{"formula": "Zr2NiS4", "sg": "P-3m1, no. 164", "xc": "a learned potential, on slabs that it relaxed and DFT didn't", "weighted surface energy ⟨γ⟩ from the Wulff construction (slabs optimised with an ML potential, not with DFT) [J/m²]": 0.57, "surface area share of the dominant form in the equilibrium morphology (slabs relaxed by ML potential, not DFT) [%]": 50, "flatness of the Wulff construction from slabs optimized with a machine-learned interatomic potential and not with DFT": 2.12, "elongation of the Wulff polyhedron based on surface slabs relaxed by a machine-learned force field instead of DFT": 1, "Wulff particle sphericity Ψ (surface slabs relaxed by a machine-learning force field, not DFT)": 0.80}
{"formula": "SnNi3Te2", "sg": "P63/mmc, no. 194", "xc": "a learned potential, on slabs that it relaxed and DFT didn't", "weighted surface energy ⟨γ⟩ from the Wulff construction (slabs optimised with an ML potential, not with DFT) [J/m²]": 0.93, "surface area share of the dominant form in the equilibrium morphology (slabs relaxed by ML potential, not DFT) [%]": 70, "flatness of the Wulff construction from slabs optimized with a machine-learned interatomic potential and not with DFT": 1, "elongation of the Wulff polyhedron based on surface slabs relaxed by a machine-learned force field instead of DFT": 1.07, "Wulff particle sphericity Ψ (surface slabs relaxed by a machine-learning force field, not DFT)": 0.95}
{"formula": "InNi2Nd2", "sg": "Cmmm, no. 65", "case": "face: (0 1 0)", "xc": "a learned potential, on slabs that it relaxed and DFT didn't", "weighted surface energy ⟨γ⟩ from the Wulff construction (slabs optimised with an ML potential, not with DFT) [J/m²]": 1.32, "surface area share of the dominant form in the equilibrium morphology (slabs relaxed by ML potential, not DFT) [%]": 32, "flatness of the Wulff construction from slabs optimized with a machine-learned interatomic potential and not with DFT": 1.02, "elongation of the Wulff polyhedron based on surface slabs relaxed by a machine-learned force field instead of DFT": 1.03, "Wulff particle sphericity Ψ (surface slabs relaxed by a machine-learning force field, not DFT)": 0.96, "area fraction of {010} facets in the Wulff shape (MLIP-relaxed slabs, no DFT relaxation) [%]": 8}
{"formula": "ZnSrF4", "sg": "I41/amd, no. 141", "xc": "a learned potential, on slabs that it relaxed and DFT didn't", "weighted surface energy ⟨γ⟩ from the Wulff construction (slabs optimised with an ML potential, not with DFT) [J/m²]": 0.47, "surface area share of the dominant form in the equilibrium morphology (slabs relaxed by ML potential, not DFT) [%]": 64, "flatness of the Wulff construction from slabs optimized with a machine-learned interatomic potential and not with DFT": 1, "elongation of the Wulff polyhedron based on surface slabs relaxed by a machine-learned force field instead of DFT": 1.7, "Wulff particle sphericity Ψ (surface slabs relaxed by a machine-learning force field, not DFT)": 0.86}
{"formula": "Eu2O2Te", "sg": "I4/mmm, no. 139", "case": "face: (0 0 1)", "xc": "a learned potential, on slabs that it relaxed and DFT didn't", "weighted surface energy ⟨γ⟩ from the Wulff construction (slabs optimised with an ML potential, not with DFT) [J/m²]": 0.83, "surface area share of the dominant form in the equilibrium morphology (slabs relaxed by ML potential, not DFT) [%]": 82, "flatness of the Wulff construction from slabs optimized with a machine-learned interatomic potential and not with DFT": 1.38, "elongation of the Wulff polyhedron based on surface slabs relaxed by a machine-learned force field instead of DFT": 1, "Wulff particle sphericity Ψ (surface slabs relaxed by a machine-learning force field, not DFT)": 0.87, "area fraction of {001} facets in the Wulff shape (MLIP-relaxed slabs, no DFT relaxation) [%]": 8}
{"formula": "CuTaF6", "sg": "P312", "xc": "a learned potential, on slabs that it relaxed and DFT didn't", "weighted surface energy ⟨γ⟩ from the Wulff construction (slabs optimised with an ML potential, not with DFT) [J/m²]": 0.15, "surface area share of the dominant form in the equilibrium morphology (slabs relaxed by ML potential, not DFT) [%]": 60, "flatness of the Wulff construction from slabs optimized with a machine-learned interatomic potential and not with DFT": 1.04, "elongation of the Wulff polyhedron based on surface slabs relaxed by a machine-learned force field instead of DFT": 1, "Wulff particle sphericity Ψ (surface slabs relaxed by a machine-learning force field, not DFT)": 0.91}
{"formula": "sellaite (MgF2)", "xc": "a learned potential, on slabs that it relaxed and DFT didn't", "weighted surface energy ⟨γ⟩ from the Wulff construction (slabs optimised with an ML potential, not with DFT) [J/m²]": 0.85, "surface area share of the dominant form in the equilibrium morphology (slabs relaxed by ML potential, not DFT) [%]": 46, "flatness of the Wulff construction from slabs optimized with a machine-learned interatomic potential and not with DFT": 1, "elongation of the Wulff polyhedron based on surface slabs relaxed by a machine-learned force field instead of DFT": 1.11, "Wulff particle sphericity Ψ (surface slabs relaxed by a machine-learning force field, not DFT)": 0.92}
{"formula": "AlBaF5", "sg": "P21, no. 4", "xc": "a learned potential, on slabs that it relaxed and DFT didn't", "weighted surface energy ⟨γ⟩ from the Wulff construction (slabs optimised with an ML potential, not with DFT) [J/m²]": 0.47, "surface area share of the dominant form in the equilibrium morphology (slabs relaxed by ML potential, not DFT) [%]": 62, "flatness of the Wulff construction from slabs optimized with a machine-learned interatomic potential and not with DFT": 1.04, "elongation of the Wulff polyhedron based on surface slabs relaxed by a machine-learned force field instead of DFT": 1.23, "Wulff particle sphericity Ψ (surface slabs relaxed by a machine-learning force field, not DFT)": 0.82}
{"formula": "Rh5Sc2B2Te", "sg": "P4/mbm, no. 127", "xc": "a learned potential, on slabs that it relaxed and DFT didn't", "weighted surface energy ⟨γ⟩ from the Wulff construction (slabs optimised with an ML potential, not with DFT) [J/m²]": 1.85, "surface area share of the dominant form in the equilibrium morphology (slabs relaxed by ML potential, not DFT) [%]": 27, "flatness of the Wulff construction from slabs optimized with a machine-learned interatomic potential and not with DFT": 1.04, "elongation of the Wulff polyhedron based on surface slabs relaxed by a machine-learned force field instead of DFT": 1, "Wulff particle sphericity Ψ (surface slabs relaxed by a machine-learning force field, not DFT)": 0.96}
{"formula": "BiNdOS2", "sg": "P4/nmm, no. 129", "xc": "a learned potential, on slabs that it relaxed and DFT didn't", "weighted surface energy ⟨γ⟩ from the Wulff construction (slabs optimised with an ML potential, not with DFT) [J/m²]": 0.53, "surface area share of the dominant form in the equilibrium morphology (slabs relaxed by ML potential, not DFT) [%]": 57, "flatness of the Wulff construction from slabs optimized with a machine-learned interatomic potential and not with DFT": 2.41, "elongation of the Wulff polyhedron based on surface slabs relaxed by a machine-learned force field instead of DFT": 1, "Wulff particle sphericity Ψ (surface slabs relaxed by a machine-learning force field, not DFT)": 0.77}
{"formula": "AlEuF5", "sg": "C2/m, no. 12", "xc": "a learned potential, on slabs that it relaxed and DFT didn't", "weighted surface energy ⟨γ⟩ from the Wulff construction (slabs optimised with an ML potential, not with DFT) [J/m²]": 0.47, "surface area share of the dominant form in the equilibrium morphology (slabs relaxed by ML potential, not DFT) [%]": 31, "flatness of the Wulff construction from slabs optimized with a machine-learned interatomic potential and not with DFT": 1.3, "elongation of the Wulff polyhedron based on surface slabs relaxed by a machine-learned force field instead of DFT": 1.38, "Wulff particle sphericity Ψ (surface slabs relaxed by a machine-learning force field, not DFT)": 0.88}
{"formula": "Cu2BaAsF", "sg": "R-3m, no. 166", "xc": "a learned potential, on slabs that it relaxed and DFT didn't", "weighted surface energy ⟨γ⟩ from the Wulff construction (slabs optimised with an ML potential, not with DFT) [J/m²]": 0.54, "surface area share of the dominant form in the equilibrium morphology (slabs relaxed by ML potential, not DFT) [%]": 45, "flatness of the Wulff construction from slabs optimized with a machine-learned interatomic potential and not with DFT": 1.72, "elongation of the Wulff polyhedron based on surface slabs relaxed by a machine-learned force field instead of DFT": 1, "Wulff particle sphericity Ψ (surface slabs relaxed by a machine-learning force field, not DFT)": 0.83}
{"formula": "ScCuS2", "sg": "P3m1, no. 156", "case": "face: (0 0 1)", "xc": "a learned potential, on slabs that it relaxed and DFT didn't", "weighted surface energy ⟨γ⟩ from the Wulff construction (slabs optimised with an ML potential, not with DFT) [J/m²]": 0.72, "surface area share of the dominant form in the equilibrium morphology (slabs relaxed by ML potential, not DFT) [%]": 57, "flatness of the Wulff construction from slabs optimized with a machine-learned interatomic potential and not with DFT": 1.15, "elongation of the Wulff polyhedron based on surface slabs relaxed by a machine-learned force field instead of DFT": 1, "Wulff particle sphericity Ψ (surface slabs relaxed by a machine-learning force field, not DFT)": 0.89, "area fraction of {001} facets in the Wulff shape (MLIP-relaxed slabs, no DFT relaxation) [%]": 4}
{"formula": "Au2Pt2Re", "sg": "P-3m1, no. 164", "case": "face: (0 0 1)", "xc": "a learned potential, on slabs that it relaxed and DFT didn't", "weighted surface energy ⟨γ⟩ from the Wulff construction (slabs optimised with an ML potential, not with DFT) [J/m²]": 1.74, "surface area share of the dominant form in the equilibrium morphology (slabs relaxed by ML potential, not DFT) [%]": 38, "flatness of the Wulff construction from slabs optimized with a machine-learned interatomic potential and not with DFT": 1.58, "elongation of the Wulff polyhedron based on surface slabs relaxed by a machine-learned force field instead of DFT": 1, "Wulff particle sphericity Ψ (surface slabs relaxed by a machine-learning force field, not DFT)": 0.88, "area fraction of {001} facets in the Wulff shape (MLIP-relaxed slabs, no DFT relaxation) [%]": 38}
{"formula": "Y4C2PI", "sg": "R-3m, no. 166", "xc": "a learned potential, on slabs that it relaxed and DFT didn't", "weighted surface energy ⟨γ⟩ from the Wulff construction (slabs optimised with an ML potential, not with DFT) [J/m²]": 0.82, "surface area share of the dominant form in the equilibrium morphology (slabs relaxed by ML potential, not DFT) [%]": 48, "flatness of the Wulff construction from slabs optimized with a machine-learned interatomic potential and not with DFT": 2.21, "elongation of the Wulff polyhedron based on surface slabs relaxed by a machine-learned force field instead of DFT": 1, "Wulff particle sphericity Ψ (surface slabs relaxed by a machine-learning force field, not DFT)": 0.78}
{"formula": "La5I", "sg": "P-3m1", "case": "face: (0 0 1)", "xc": "a learned potential, on slabs that it relaxed and DFT didn't", "weighted surface energy ⟨γ⟩ from the Wulff construction (slabs optimised with an ML potential, not with DFT) [J/m²]": 0.70, "surface area share of the dominant form in the equilibrium morphology (slabs relaxed by ML potential, not DFT) [%]": 33, "flatness of the Wulff construction from slabs optimized with a machine-learned interatomic potential and not with DFT": 1.5, "elongation of the Wulff polyhedron based on surface slabs relaxed by a machine-learned force field instead of DFT": 1, "Wulff particle sphericity Ψ (surface slabs relaxed by a machine-learning force field, not DFT)": 0.90, "area fraction of {001} facets in the Wulff shape (MLIP-relaxed slabs, no DFT relaxation) [%]": 33}
{"formula": "LiGdO2", "sg": "R-3m", "case": "face: (0 0 1)", "xc": "a learned potential, on slabs that it relaxed and DFT didn't", "weighted surface energy ⟨γ⟩ from the Wulff construction (slabs optimised with an ML potential, not with DFT) [J/m²]": 0.93, "surface area share of the dominant form in the equilibrium morphology (slabs relaxed by ML potential, not DFT) [%]": 43, "flatness of the Wulff construction from slabs optimized with a machine-learned interatomic potential and not with DFT": 1, "elongation of the Wulff polyhedron based on surface slabs relaxed by a machine-learned force field instead of DFT": 1.03, "Wulff particle sphericity Ψ (surface slabs relaxed by a machine-learning force field, not DFT)": 0.91, "area fraction of {001} facets in the Wulff shape (MLIP-relaxed slabs, no DFT relaxation) [%]": 21}
{"formula": "PtTl2F6", "sg": "P-3m1, no. 164", "xc": "a learned potential, on slabs that it relaxed and DFT didn't", "weighted surface energy ⟨γ⟩ from the Wulff construction (slabs optimised with an ML potential, not with DFT) [J/m²]": 0.22, "surface area share of the dominant form in the equilibrium morphology (slabs relaxed by ML potential, not DFT) [%]": 43, "flatness of the Wulff construction from slabs optimized with a machine-learned interatomic potential and not with DFT": 1.26, "elongation of the Wulff polyhedron based on surface slabs relaxed by a machine-learned force field instead of DFT": 1, "Wulff particle sphericity Ψ (surface slabs relaxed by a machine-learning force field, not DFT)": 0.90}
{"formula": "LaLi3Sb2", "sg": "P-3m1, no. 164", "case": "face: (0 0 1)", "xc": "a learned potential, on slabs that it relaxed and DFT didn't", "weighted surface energy ⟨γ⟩ from the Wulff construction (slabs optimised with an ML potential, not with DFT) [J/m²]": 0.63, "surface area share of the dominant form in the equilibrium morphology (slabs relaxed by ML potential, not DFT) [%]": 76, "flatness of the Wulff construction from slabs optimized with a machine-learned interatomic potential and not with DFT": 1.19, "elongation of the Wulff polyhedron based on surface slabs relaxed by a machine-learned force field instead of DFT": 1, "Wulff particle sphericity Ψ (surface slabs relaxed by a machine-learning force field, not DFT)": 0.85, "area fraction of {001} facets in the Wulff shape (MLIP-relaxed slabs, no DFT relaxation) [%]": 21}
{"formula": "rutile NiF2", "sg": "P42/mnm", "xc": "a learned potential, on slabs that it relaxed and DFT didn't", "weighted surface energy ⟨γ⟩ from the Wulff construction (slabs optimised with an ML potential, not with DFT) [J/m²]": 0.88, "surface area share of the dominant form in the equilibrium morphology (slabs relaxed by ML potential, not DFT) [%]": 46, "flatness of the Wulff construction from slabs optimized with a machine-learned interatomic potential and not with DFT": 1, "elongation of the Wulff polyhedron based on surface slabs relaxed by a machine-learned force field instead of DFT": 1.1, "Wulff particle sphericity Ψ (surface slabs relaxed by a machine-learning force field, not DFT)": 0.93}
{"formula": "hexagonal Li2O2", "case": "face: (0 0 1)", "xc": "a learned potential, on slabs that it relaxed and DFT didn't", "weighted surface energy ⟨γ⟩ from the Wulff construction (slabs optimised with an ML potential, not with DFT) [J/m²]": 0.88, "surface area share of the dominant form in the equilibrium morphology (slabs relaxed by ML potential, not DFT) [%]": 57, "flatness of the Wulff construction from slabs optimized with a machine-learned interatomic potential and not with DFT": 1, "elongation of the Wulff polyhedron based on surface slabs relaxed by a machine-learned force field instead of DFT": 1.27, "Wulff particle sphericity Ψ (surface slabs relaxed by a machine-learning force field, not DFT)": 0.91, "area fraction of {001} facets in the Wulff shape (MLIP-relaxed slabs, no DFT relaxation) [%]": 19}
{"formula": "Mo2Ga2C", "sg": "P63/mmc", "xc": "a learned potential, on slabs that it relaxed and DFT didn't", "weighted surface energy ⟨γ⟩ from the Wulff construction (slabs optimised with an ML potential, not with DFT) [J/m²]": 2.05, "surface area share of the dominant form in the equilibrium morphology (slabs relaxed by ML potential, not DFT) [%]": 42, "flatness of the Wulff construction from slabs optimized with a machine-learned interatomic potential and not with DFT": 1, "elongation of the Wulff polyhedron based on surface slabs relaxed by a machine-learned force field instead of DFT": 1.11, "Wulff particle sphericity Ψ (surface slabs relaxed by a machine-learning force field, not DFT)": 0.91}
{"formula": "Gd2CBr", "sg": "R-3m, no. 166", "xc": "a learned potential, on slabs that it relaxed and DFT didn't", "weighted surface energy ⟨γ⟩ from the Wulff construction (slabs optimised with an ML potential, not with DFT) [J/m²]": 0.92, "surface area share of the dominant form in the equilibrium morphology (slabs relaxed by ML potential, not DFT) [%]": 34, "flatness of the Wulff construction from slabs optimized with a machine-learned interatomic potential and not with DFT": 1.82, "elongation of the Wulff polyhedron based on surface slabs relaxed by a machine-learned force field instead of DFT": 1, "Wulff particle sphericity Ψ (surface slabs relaxed by a machine-learning force field, not DFT)": 0.88}
{"formula": "ErPbTlO3", "sg": "Pnma, no. 62", "xc": "a learned potential, on slabs that it relaxed and DFT didn't", "weighted surface energy ⟨γ⟩ from the Wulff construction (slabs optimised with an ML potential, not with DFT) [J/m²]": 0.65, "surface area share of the dominant form in the equilibrium morphology (slabs relaxed by ML potential, not DFT) [%]": 57, "flatness of the Wulff construction from slabs optimized with a machine-learned interatomic potential and not with DFT": 1.04, "elongation of the Wulff polyhedron based on surface slabs relaxed by a machine-learned force field instead of DFT": 1.3, "Wulff particle sphericity Ψ (surface slabs relaxed by a machine-learning force field, not DFT)": 0.89}
{"formula": "Sm2O3", "sg": "R-3c, no. 167", "xc": "a learned potential, on slabs that it relaxed and DFT didn't", "weighted surface energy ⟨γ⟩ from the Wulff construction (slabs optimised with an ML potential, not with DFT) [J/m²]": 1.18, "surface area share of the dominant form in the equilibrium morphology (slabs relaxed by ML potential, not DFT) [%]": 58, "flatness of the Wulff construction from slabs optimized with a machine-learned interatomic potential and not with DFT": 1, "elongation of the Wulff polyhedron based on surface slabs relaxed by a machine-learned force field instead of DFT": 1.08, "Wulff particle sphericity Ψ (surface slabs relaxed by a machine-learning force field, not DFT)": 0.93}
{"formula": "Zr3PbCa2N4", "sg": "R-3m, no. 166", "xc": "a learned potential, on slabs that it relaxed and DFT didn't", "weighted surface energy ⟨γ⟩ from the Wulff construction (slabs optimised with an ML potential, not with DFT) [J/m²]": 1.13, "surface area share of the dominant form in the equilibrium morphology (slabs relaxed by ML potential, not DFT) [%]": 90, "flatness of the Wulff construction from slabs optimized with a machine-learned interatomic potential and not with DFT": 1.01, "elongation of the Wulff polyhedron based on surface slabs relaxed by a machine-learned force field instead of DFT": 1, "Wulff particle sphericity Ψ (surface slabs relaxed by a machine-learning force field, not DFT)": 0.83}
{"formula": "Ni2La2I", "sg": "P63/mmc, no. 194", "xc": "a learned potential, on slabs that it relaxed and DFT didn't", "weighted surface energy ⟨γ⟩ from the Wulff construction (slabs optimised with an ML potential, not with DFT) [J/m²]": 0.83, "surface area share of the dominant form in the equilibrium morphology (slabs relaxed by ML potential, not DFT) [%]": 40, "flatness of the Wulff construction from slabs optimized with a machine-learned interatomic potential and not with DFT": 1.79, "elongation of the Wulff polyhedron based on surface slabs relaxed by a machine-learned force field instead of DFT": 1, "Wulff particle sphericity Ψ (surface slabs relaxed by a machine-learning force field, not DFT)": 0.89}